We ran r²SCAN on the (10-10) surface plane of Hf3RhCo2Al3 (#189) (slab thickness = 17.8 Å) and found that its surface energy σ is 2.4 J m⁻².

When the (0001) surface plane of ScZr3In3 (#176) (slab thickness = 12.2 Å) is calculated with LDA (remark: doubtful: it includes the strain energy of another functional's geometry), the surface energy σ is 1.4 J m⁻².

When the (100) surface of NbPt2 (Immm) (7.0 Å film) is calculated with PET-MAD-S 1.6 (machine-learned potential), the surface energy σ is 2.5 J m⁻².

We ran LDA on the (010) surface plane of Sr4O3F2 (#12) (slab thickness = 5.4 Å) (remark: doubtful: it includes the strain energy of another functional's geometry) and found that its surface energy σ is 1.3 J m⁻².

We ran vdW-DF3-opt1 on the (100) surface plane of BaZnOS (#29) (slab thickness = 9.4 Å) (remark: doubtful: it includes the strain energy of another functional's geometry) and found that its surface energy σ is 0.5 J m⁻².

When the (100) surface of Ni6SnTe2 (I4mm) (5.6 Å film) is calculated with HSE12s (remark: doubtful: it includes the strain energy of another functional's geometry), the surface energy σ is 1.1 J m⁻².

When the (100) surface plane of HfRhPtIn (#119) (slab thickness = 4.2 Å) is calculated with r²SCAN, the surface energy σ is 1.6 J m⁻².

We ran r²SCAN on the (101) surface plane of LaTa2Fe3 (#123) (slab thickness = 11.6 Å) and found that its surface energy σ is 2.4 J m⁻².

When the (101) surface plane of RbIF (#139) (slab thickness = 8.1 Å) is calculated with HISS+SOC (remark: doubtful: it includes the strain energy of another functional's geometry), the surface energy σ is 0.1 J m⁻².

We ran PET-OMat-S (machine-learned potential) on the (010) surface plane of Ta2Co3Cu3 (#8) (slab thickness = 9.0 Å) and found that its surface energy σ is 2.3 J m⁻².

When the (100) surface plane of Zr3CoSi2 (#62) (slab thickness = 10.5 Å) is calculated with SevenNet-l3i5 (machine-learned potential), the surface energy σ is 1.7 J m⁻².

We ran optPBE-vdW on the (001) surface plane of FeCoNi (#62) (slab thickness = 14.9 Å) (remark: doubtful: it includes the strain energy of another functional's geometry) and found that its surface energy σ is 2.4 J m⁻².

We ran HSE06 on the (10-11) surface of RhPt4 (R-3m) (9.5 Å film) (remark: doubtful: it includes the strain energy of another functional's geometry) and found that its surface energy σ is 2.0 J m⁻².

We ran TM on the (110) surface of RhAuCu2 (P4/mmm) (7.8 Å film) (remark: doubtful: it includes the strain energy of another functional's geometry) and found that its surface energy σ is 2.1 J m⁻².

We ran PET-OMat-S (machine-learned potential) on the (10-10) surface of YZn2Ga (P63/mmc) (11.1 Å film) and found that its surface energy σ is 1.1 J m⁻².

When the (010) surface plane of BeZnTe2 (#8) (slab thickness = 10.3 Å) is calculated with WC (remark: doubtful: it includes the strain energy of another functional's geometry), the surface energy σ is 0.4 J m⁻².